Calculated properties

With HSE06 on r²SCAN geometries, we obtain for an extra Ag atom in porous organosilicate glass (SiCOH) with two methyl groups to three Si (charge 0, mean over cells) (remark: not checked against measurements; the glass is a bond-switching model) a barrier to migrate 10 Å from its lowest site of 0.04 eV.
Calculations on zirconium nitride [Fm-3m] (pure shear stress on the (110) plane in the [1-10] direction) with RPBE yield a true shear stress (at 1.4% shear strain) of 2.62 GPa, a true shear stress (at 3.5% shear strain) of 6.58 GPa, a true shear stress (at 7% shear strain) of 13.0 GPa and a true shear stress (at 10.5% shear strain) of 18.3 GPa.
With DFT (r2SCAN), we obtain for diffusion of the pair of substitutional S and a vacancy on Al sites along the coincidence interface of Al3Sc(111) with N-terminated wurtzite AlN(000-1) (matched at 4:13 surface cells, rotated by 13.9°, AlN strained by 3.2% and 3.2%) (remark: this method missed its lab check; an idealized interface) a segregation energy from the same defect in bulk Al3Sc (negative if bound) of -2.54 eV.
Calculations on the etch step (*Ge)2GeBr2 + Br(g) → (*Ge)GeBr3 + *Ge• (Br• breaking the Ge-Ge back bond; once the site has reacted with 1 HBr) on Ge(100)-(2×1):H with one H on each dimer atom (in-plane supercell area: 1.28 nm2) with HSE06-D3(BJ)//r²SCAN+rVV10 with a ωB97M-V cluster correction (remark: not checked against measurements; the path was followed in a higher electronic state; without the halogen atom's spin-orbit coupling) yield a reaction energy (from the separated reactants to the product) of -1.17 eV.
With DFT (r2SCAN), we obtain for a Ga atom (bonded to 4 O; 3.30 Å from the defect) at interstitial H (charge -1; as a hydroxyl; nearest metals Ga at 2.4 Å, Zn at 2.4 Å, Ga at 2.5 Å, Ga at 2.5 Å and In at 2.8 Å) in amorphous indium gallium zinc oxide with an atomic ratio of In:Ga:Zn = 1:4:1 (remark: such values missed their lab check; a learned potential made the glass; metals trap two of the electrons, and in HSE06 such forms are almost never as stable as charge +1) a quadrupole coupling C_Q of ⁷¹Ga of -12.5 MHz and a field-gradient asymmetry η of 0.21.
With DFT-PBEsol, we obtain for zinc blende Al0.75Sc0.25N with C on 2.08% of the anion sites and O on 2.08% of the anion sites (stress-free, Al36Sc12CN46O SQS supercell, one configuration) (remark: not checked against measurements) an energy relative to the wurtzite phase of 100.2 meV per formula unit.
With optB88-vdW//rev-vdW-DF2, we obtain for the reaction SiH3CH3* → CH3* + SiH3* on Si-terminated NbSi2(10-12) precovered with 5.2 I per nm² (1.53 nm² cell) (remark: not checked against measurements; the surface itself rearranges; an adsorbed state may be short-lived; the layer rearranges into a higher form than its reference, and a lower one may exist) a reaction energy (each species adsorbed separately) of -0.58 eV.
Calculations on GaN(10-10):NH2,H (one NH2 per top Ga, one H per top N) + 6.1 HF nm⁻² (in-plane supercell area: 0.99 nm2) with r²SCAN+rVV10 yield a number of broken back bonds in the cell of 0.
With DFT (r2SCAN), we obtain for an H atom (neighbours Zn at 1.73 Å (which has 3 O), In at 2.06 Å (5 O); nearest O at 2.51 and 2.67 Å) at an O vacancy holding one H (charge 0; as H on metal; the missing O was bonded to 2 In and 2 Zn; nearest metals Zn at 1.9 Å, In at 2.0 Å, In at 2.0 Å, Zn at 2.3 Å and Zn at 3.1 Å) in amorphous indium gallium zinc oxide with an atomic ratio of In:Ga:Zn = 5:1:6 (remark: a learned potential made the glass; it may ionize in a larger cell; this form is never the stable one in HSE06) a net s spin on the atom (in its PAW sphere) of 0.025 electrons.
With LAK on r²SCAN geometries, we obtain for Ge-doped InAlP2 (P-4m2, 3.12% of Al sites substituted, 3.4×10²⁰ cm⁻³) (ordered alloy supercell, periodic charge-neutral doping, pristine r2SCAN lattice constants, SOC not included) (remark: not checked against measurements) a calculated mean energy of the majority-spin impurity band in the gap (above the valence band edge) of 1.76 eV, a calculated bottom of the majority-spin impurity band in the gap (above the valence band edge) of 1.54 eV, a calculated top of the majority-spin impurity band in the gap (above the valence band edge) of 1.82 eV, a filling of the majority-spin impurity band in the gap of 99 %, a share on Ge of the majority-spin impurity band in the gap of 29 % and a share on Ge's neighbors of the majority-spin impurity band in the gap of 45 %.
With DFT (r2SCAN), we obtain for an O atom (bonded to 4 Zn; to 3 Zn without the defect; 3.49 Å from the defect) at interstitial H (charge -1; as a hydroxyl; nearest metals Zn at 2.5 Å, Zn at 2.7 Å, Zn at 2.8 Å, Zn at 2.8 Å and Ga at 3.0 Å) in amorphous indium gallium zinc oxide with an atomic ratio of In:Ga:Zn = 1:1:4 (remark: such values missed their lab check; a learned potential made the glass; metals trap two of the electrons, and in HSE06 such forms are almost never as stable as charge +1) a quadrupole coupling C_Q of ¹⁷O of -1.20 MHz and a field-gradient asymmetry η of 0.70.
Calculations on the phosphorus–cadmium complex (P(In)–Cd(In)) in cubic indium phosphide [F-43m] (charge +1, Cs symmetry, local vibrational mode: the 2nd highest of 9 found about its light atoms) with DFT (r2SCAN) (remark: further local modes may be missing) yield a harmonic wavenumber of 377 cm-1 and a harmonic wavenumber (64-site cell, one k-point) of 376 cm-1.